Computed values

1. Hf1 Mo1 S4, nanosheet, cell parameters taken from MoReS₄: DFT-PBE work function 6.01 eV
2. Nb1 S4 Sn1, nanosheet: DFT (r2SCAN) work function 5.63 eV
3. S1 Ta1 Te1, nanosheet, biaxially strained in plane by +4%: DFT-PBE (remark: doubtful) work function 4.26 eV
4. Mo1 Re1 Se4, nanosheet: DFT (LDA) work function 4.55 eV
5. TiS2, sheet: DFT-PBEsol (remark: doubtful) work function 5.76 eV
6. WPt2S6, sheet: DFT-PBEsol work function 5.01 eV
7. Ta4SeTe, sheet, +1.5% uniaxial strain in its plane, at right angles to a shortest lattice vector: DFT-PBE work function 3.82 eV
8. TiCl₃ (titanous chloride), nanosheet: DFT (LDA) work function 5.40 eV
9. MnSe, sheet, on the lattice of FeSe: DFT (LDA) work function 4.71 eV
10. S2 Se2 Ta1 W1, nanosheet: DFT-PBE (remark: doubtful) work function 4.91 eV
11. Ge1 S1 Se1, nanosheet, -2.4% in-plane uniaxial strain perpendicular to the shortest lattice vector: DFT (LDA) (remark: doubtful) work function 5.47 eV
12. Nb1 S2 Se2 Ta1, nanosheet, ε = +2% along the shortest lattice translation, zero transverse strain: DFT-PBE work function 4.98 eV
13. Mo1 Re1 S4, nanosheet, +1.6% in-plane uniaxial strain perpendicular to the shortest lattice vector: DFT (r2SCAN) work function 4.66 eV
14. O6 Re1 W1, nanosheet: DFT-PBEsol (remark: doubtful) work function 6.69 eV
15. C, sheet: DFT-PBEsol work function 4.31 eV
16. Se4 Sn1 Zr1, nanosheet, cell parameters taken from ZrSnS₄: revPBE work function 5.53 eV